Crystal, Symmetry, Case, Theory, Remark, Result
Y2Co2In, P4/mbm, -, PBEsol, -, shear modulus (VRH average) 40.91 GPa; isotropic Young's modulus in the Voigt–Reuss–Hill (VRH) scheme 106.9 GPa; single-crystal elastic constant C11 137.7 GPa; single-crystal elastic constant C12 68.76 GPa; single-crystal elastic constant C13 74.43 GPa; single-crystal elastic constant C33 117.3 GPa
Mn6SSe4Te, P3m1, -, MACE-MPA-0 (machine-learned potential), -, shear modulus (VRH average) 14.29 GPa; isotropic Young's modulus in the Voigt–Reuss–Hill (VRH) scheme 38.40 GPa; single-crystal elastic constant C11 62.38 GPa; single-crystal elastic constant C12 32.79 GPa; single-crystal elastic constant C13 29.55 GPa; single-crystal elastic constant C33 60.37 GPa
Zr4TaGe3, I4/mcm, -, PET-OMat-S (machine-learned potential), -, shear modulus (VRH average) 49.45 GPa; isotropic Young's modulus in the Voigt–Reuss–Hill (VRH) scheme 131.8 GPa; single-crystal elastic constant C11 239.8 GPa; single-crystal elastic constant C12 96.91 GPa; single-crystal elastic constant C13 77.42 GPa; single-crystal elastic constant C33 203.8 GPa
GaNbO4, P1, P1 order with 65% unlike pairs, MACE-MPA-0 (machine-learned potential), -, "shear modulus (VRH average) 45.73 GPa; isotropic Young's modulus in the Voigt–Reuss–Hill (VRH) scheme 123.1 GPa; highest Γ-point phonon frequency of the simulation cell 911.9 cm-1; energy relative to the C2/m ordering 54.61 meV/atom; isotropic Poisson ratio (VRH) 0.346; speed of sound (longitudinal, polycrystalline) 6.404 km s⁻¹"
MnPd2, C2/m, -, SevenNet-0 (machine-learned potential), -, "shear modulus (VRH average) 32.35 GPa; isotropic Young's modulus in the Voigt–Reuss–Hill (VRH) scheme 88.19 GPa; isotropic Poisson ratio (VRH) 0.363; speed of sound (longitudinal, polycrystalline) 3.934 km s⁻¹; transverse sound velocity vt of the polycrystalline aggregate 1.825 km s⁻¹; Debye temperature derived from elastic moduli 246.7 K"
OSr2Te, P4/nmm, -, PET-OMAD-S (machine-learned potential), -, shear modulus (VRH average) 17.52 GPa; isotropic Young's modulus in the Voigt–Reuss–Hill (VRH) scheme 46.56 GPa; single-crystal elastic constant C11 68.95 GPa; single-crystal elastic constant C12 63.20 GPa; single-crystal elastic constant C13 14.37 GPa; single-crystal elastic constant C33 89.73 GPa
Ir2Ta3Ti3, R32, -, MACE-MPA-0 (machine-learned potential), -, shear modulus (VRH average) 52.09 GPa; isotropic Young's modulus in the Voigt–Reuss–Hill (VRH) scheme 144.2 GPa; single-crystal elastic constant C11 273.9 GPa; single-crystal elastic constant C12 172.3 GPa; single-crystal elastic constant C13 173.4 GPa; single-crystal elastic constant C33 288.3 GPa
AlPtW6, Pm-3, -, PBEsol, -, shear modulus (VRH average) 149.1 GPa; isotropic Young's modulus in the Voigt–Reuss–Hill (VRH) scheme 383.7 GPa; single-crystal elastic constant C11 601.5 GPa; single-crystal elastic constant C12 148.9 GPa; single-crystal elastic constant C44 112.1 GPa; isotropic Poisson ratio (VRH) 0.287
CaAgTeF, P4/nmm, -, PBEsol, -, shear modulus (VRH average) 26.21 GPa; isotropic Young's modulus in the Voigt–Reuss–Hill (VRH) scheme 68.69 GPa; single-crystal elastic constant C11 101.8 GPa; single-crystal elastic constant C12 42.04 GPa; single-crystal elastic constant C13 45.60 GPa
FeNTi2, P6_3/mmc, -, LDA, doubtful, shear modulus (VRH average) 82.12 GPa; isotropic Young's modulus in the Voigt–Reuss–Hill (VRH) scheme 220.8 GPa; single-crystal elastic constant C11 429.4 GPa; single-crystal elastic constant C12 136.1 GPa; single-crystal elastic constant C13 142.7 GPa; single-crystal elastic constant C33 429.8 GPa
Mn2Fe4CoNi5, Pmm2, -, PET-OMat-S (machine-learned potential), -, "shear modulus (VRH average) 84.28 GPa; isotropic Young's modulus in the Voigt–Reuss–Hill (VRH) scheme 206.9 GPa; isotropic Poisson ratio (VRH) 0.228; speed of sound (longitudinal, polycrystalline) 5.285 km s⁻¹; transverse sound velocity vt of the polycrystalline aggregate 3.138 km s⁻¹; Debye temperature derived from elastic moduli 464.0 K"
Cu5Hg2Al, I4/mmm, -, MACE-MPA-0 (machine-learned potential), -, shear modulus (VRH average) 25.18 GPa; isotropic Young's modulus in the Voigt–Reuss–Hill (VRH) scheme 69.86 GPa; single-crystal elastic constant C11 167.6 GPa; single-crystal elastic constant C12 45.11 GPa; single-crystal elastic constant C13 95.19 GPa; single-crystal elastic constant C33 121.8 GPa
Pd8Zr, I4/mmm, -, PET-OMat-S (machine-learned potential), -, shear modulus (VRH average) 55.10 GPa; isotropic Young's modulus in the Voigt–Reuss–Hill (VRH) scheme 148.4 GPa; single-crystal elastic constant C11 256.8 GPa; single-crystal elastic constant C12 87.06 GPa; single-crystal elastic constant C13 141.5 GPa; single-crystal elastic constant C33 195.3 GPa
Cd2O4Pt, Cmmm, -, r2SCAN, -, "shear modulus (VRH average) 46.56 GPa; isotropic Young's modulus in the Voigt–Reuss–Hill (VRH) scheme 123.6 GPa; isotropic Poisson ratio (VRH) 0.328; speed of sound (longitudinal, polycrystalline) 4.748 km s⁻¹; transverse sound velocity vt of the polycrystalline aggregate 2.404 km s⁻¹"
La6GeSb2, Amm2, -, SevenNet-0 (machine-learned potential), doubtful, "shear modulus (VRH average) 6.81 GPa; isotropic Young's modulus in the Voigt–Reuss–Hill (VRH) scheme 19.47 GPa; isotropic Poisson ratio (VRH) 0.429; speed of sound (longitudinal, polycrystalline) 2.905 km s⁻¹; transverse sound velocity vt of the polycrystalline aggregate 1.022 km s⁻¹; Debye temperature derived from elastic moduli 108.3 K"
GaNiSc, P-62m, -, PET-OMat-S (machine-learned potential), -, shear modulus (VRH average) 50.97 GPa; isotropic Young's modulus in the Voigt–Reuss–Hill (VRH) scheme 132.1 GPa; single-crystal elastic constant C11 175.4 GPa; single-crystal elastic constant C12 70.55 GPa; single-crystal elastic constant C13 88.57 GPa; single-crystal elastic constant C33 129.9 GPa